At the PBEsol level, cadmium strontium oxide (CdSr₂O₃) in C2/c shows a transverse speed of sound in a polycrystal of 2.959 km/s and an elastic Debye temperature of 394.7 K. At the r2SCAN level, Li₂ZnBr₂I₂ in P1 shows a transverse speed of sound in a polycrystal of 1.328 km/s and an elastic Debye temperature of 140.1 K. According to PBEsol, the Ti-Pt-Cu compound TiPt₄Cu in F4̄3m has a transverse speed of sound in a polycrystal of 2.376 km/s and an elastic Debye temperature of 314.8 K. At the PBEsol level, the Ni-Ga compound Ni₇Ga in I4/mmm shows a transverse speed of sound in a polycrystal of 3.202 km/s and an elastic Debye temperature of 484.4 K. At the r2SCAN level, nickel chromium antimonide (NiCrSb₂) in P6₃/mmc (same cell size and shape as NiWSb₂) shows a transverse speed of sound in a polycrystal of 2.091 km/s and an elastic Debye temperature of 262.8 K. At the PET-OMAD-S (machine-learned potential) level, Cu₂B₂S₃Se in C2 (C2-type order, 42% pairs of dissimilar atoms) shows a transverse speed of sound in a polycrystal of 3.592 km/s and an elastic Debye temperature of 489.7 K. According to EAM (force field), the Co-Ni-Pd compound Co₆NiPd in Pm (Pm-type order, 67% pairs of dissimilar atoms) has a transverse speed of sound in a polycrystal of 2.519 km/s and an elastic Debye temperature of 372.1 K. According to r2SCAN, the Zr-Co-Ni-Pb compound Zr₂CoNiPb₂ in P4̄m2 has a transverse speed of sound in a polycrystal of 2.477 km/s and an elastic Debye temperature of 302.5 K.